Calculated properties

compound  space group  case  functional  remark  magnetic moment [Bohr magnetons per atom]  experiment
CrN  P-6m2  lattice fixed to that of MoN  r²SCAN+SOC  -  0.76  -
Cu3Au-type PtNi3  -  +1% (001) biaxial strain  r2SCAN  -  0.72  unstrained PtNi3 (Cu3Au type, Pm-3m): saturation moment per atom 0.415 μB (0 K, ordered state)
MnCoPtNi  P-1  -  PBEsol  -  1.10  -
ErSi2  P6/mmm  -  r2SCAN  not the ground state  0.92  -
Ba3CoO6  C2/m  -  LDA  -  0.30  -
TaV2MoO6  R3  -  MS1  doubtful  0.30  -
Co2PdPt5  I4/mmm  -  WC  -  0.74  -
Fe2Si  P-3m1  [0001]–[11-20] shear strain: +2.25%  HSE12s  -  1.88  -
Ba2TiMnSe6  P-3m1  -  r2SCAN  not the ground state  0.30  -
Ba2IrNiO6  Fm-3m  -  rev-vdW-DF2+SOC  -  0.43  -
LaMnGe  P4/nmm  -  WC  -  0.62  -
MnCo2In3  P4/mmm  -  HSEsol  -  1.20  -
EuPdZnAl2  Fmm2  -  r²SCAN+SOC  -  1.38  -
FeIr3  P4/mmm  +2.25% (001) biaxial strain, out-of-plane dimension fixed  PBEsol  -  0.00  -
Rb3Cr3SeS5  Cm  -  r2SCAN  -  0.75  -
Rb2MoH4Br2  I4/mmm  -  r2SCAN  -  0.22  -
CaFeBiHfO6  R3  -  MS-B86bl  not the ground state  0.50  -
NdHI2  P63/mmc  -  r²SCANh  -  0.75  -
Mn3Pt  P63/mmc  lattice fixed to that of Mn3Pb  LDA  -  3.10  -
Mg2Sc2MoWO8  C2/m  under uniaxial strain of -0.75% in the [010] direction  r2SCAN  not the ground state  0.00  -
Mn3HgS3Te  Pmm2  on the lattice of Mg3HgS3Te  PBEsol  -  1.86  -
Fe2Zn3  P-3m1  -  optB88-vdW  -  0.80  -
KRbCrH5  Pmmm  -  r²SCAN+rVV10  not the ground state  0.38  -
LaMnSbO6  P312  -3% biaxial strain in the (10-10) plane, other dimensions held  r2SCAN  -  0.33  -